Within rev-vdW-DF2, the step in which adsorbed CHCHCHCHC and adsorbed O react to give adsorbed CCHCHCHC and adsorbed OH on Co(0001) (remark: the program warned about an electronic state) is found to have a C-H bond length in the transition state (breaking bond) of 1.41 Å, a H-O bond length in the transition state (forming bond) of 1.30 Å, a modulus of the imaginary harmonic frequency of the transition structure on a rigid slab of 1509 cm-1, a net adsorbate charge at the transition state from Bader analysis of -1.69 e and a change in forward activation energy on including zero-point energy of -0.12 eV.

Within r2SCAN with semicore states, an In atom (bonded to 6 O at 2.11 to 2.30 Å) in a-InGaZnO4 (cooling rate 3 K/ps) (melt-quench model no. 7, without defects) (remark: such values missed their lab check, which had only other elements; a learned potential made the glass; the sign means little, as η is near 1) is found to have a ¹¹⁵In NMR quadrupolar coupling parameter C_Q of -208 MHz.

a rearranged form of bare monoclinic HfO2(001), after adsorbing 5.7 HBr per nm² (1.05 nm² cell) was studied in r2SCAN+rVV10 (remark: a rebuilt layer, which a real surface needn't reach), where its mean QTAIM (Bader) atomic charge in the starting surface, surface Hf subsequently bonded to 1 added Br equals 2.65 e, its mean Bader charge of surface Hf bonded to 1 added Br, after modification equals 2.69 e, its mean Hf–O back-bond length before modification, for back bonds that stay intact, surface Hf bonded to 1 of the added Br equals 2.080 Å and its mean interatomic distance along intact Hf–O back bonds in the modified surface, for surface Hf binding 1 added Br equals 2.119 Å.

The reaction MoO2Cl2 → MoO2Cl* + Cl* at a full inhibitor layer of acetic acid (bound by AcOH + OH* → C2H3O2* + H2O; 5.7 per nm²) on OH-covered wurtzite CoO(0001) (5.7 bridging OH/nm²) as a model for the native oxide on Co (supercell area of 1.40 nm²) was studied in rev-vdW-DF2//r2SCAN+rVV10 (remark: not checked against measurements; other bonds change too; this method nearly closes the oxide's gap), where its adsorbed-product state energy with respect to the isolated reactants equals 0.68 eV.

Within PBEsol, the band of the symmetric Si-C stretch of CH3 bonded to Si (mixed with the motion of the slab's own bonds; one mode per cell) at the reacting site after the step O-H* + SiMe3(OEt) → O-SiMe3* + EtOH on OH-terminated amorphous SiO2 (4.1 OH nm⁻²) (simulation cell of 1.5 nm²) (remark: not checked against measurements; one small patch, and a learned potential made the glass; the product may have lower forms; less sure, as it couples to atoms that were held; rough, from few k-points) is found to have an IIR per cell (in-plane, x + y) of 11 km/mol.

the gas-phase dissociative ionization e⁻ + GeMeF2 → GeF2⁺ + CH3 + 2 e⁻ was studied in B2GP-PLYP-D3(BJ)//ωB97X-D3(BJ) (remark: not checked against measurements), where its thermochemical onset at 0 K equals 12.49 eV.

Within r2SCAN, the Sn_C defect in B4C in Cm (Wyckoff 2a site, 6-fold coordinated by B, mean neighbour distance 1.74 Å) (remark: this charge state isn't settled) is found to have a nearest-neighbour Sn–B distance, charge state +1 of 1.91 Å and an off-center distance of the Sn dopant, charge state +1 of 0.36 Å.

The reaction [CH3O]* + Ru(EtCp)2 → EtCp* + [CH3O]Ru(EtCp) (Ru(EtCp)2 = bis(ethylcyclopentadienyl)ruthenium) at a full inhibitor layer of trimethoxy(propyl)silane (bound by Si(nPr)(OMe)3 → SiC5H13O2* + CH3O*; 1.7 per nm²), less one molecule per cell, on clean (100)-oriented TiN surface (1.78 nm² surface unit cell, gas-phase pressure of 10 Pa) was studied in transition-state theory on r2SCAN+rVV10 (remark: not checked against measurements; an unconfirmed saddle; its electronic state is in doubt; with estimated vibrations), where its log10 of the net turnover frequency in s⁻¹ at 150 °C, neglecting competing reactions equals -26.4, its log10 of the net turnover frequency in s⁻¹ at 250 °C, neglecting competing reactions equals -20.8 and its log10 of the net turnover frequency in s⁻¹ at 350 °C, neglecting competing reactions equals -17.0.